Simulation summary

compound	symmetry	system	method	remark	result
Nb₃Mg₅La₇BaO₂₄	P1	-	hybrid DFT (HSE06)	-	calculated band gap 4.8 eV
Nb4N5	I4/m	(100) surface	DFT (r2SCAN)	-	work function Φ 3.7 eV
Mg2Pt5Ge	Pbam	(201) surface	DFT (r2SCAN)	on (201), next to Pt	r2SCAN energy of H₂ fragments coadsorbed on neighboring sites -1.07 eV
ZrSiTe₄	Cmc2₁	-	vdW-DF3-opt2	-	calculated band gap 0.2 eV
Ni8GaAs2	Immm	-	r²SCAN+rVV10	-	modulus of rigidity 71 GPa; Young's modulus (Y) 190 GPa
AlGa₃N₄	Cm	Ni on the Al site	r²SCAN, against HSE06's band edges	-	donor transition level below the conduction band minimum 3.25 eV; acceptor ionisation energy (EA − EV) 2.26 eV; deepest defect level measured from the nearest band edge 1.46 eV
Zr₄ScN	C2/c	-	hybrid DFT (HSE06)	-	calculated band gap 0.0 eV
AuYTe₂	P3m1	-	r²SCAN+rVV10	-	cell volume per atom 30 Å³ per atom
Sb₂O₆Se	C2/c	-	hybrid DFT (HSE06)	-	formation enthalpy -0.9 eV per atom
W₁₆BiSr₇O₄₈	P1	-	r²SCAN+U	the magnetic order is undecided	magnetization M 0.2 μB per atom
CuGePS	Pca21	-	DFT (r2SCAN)	-	bulk modulus B 85 GPa
V₄BaO₈	C2/m	-	r²SCAN+U	-	formation enthalpy -2.6 eV per atom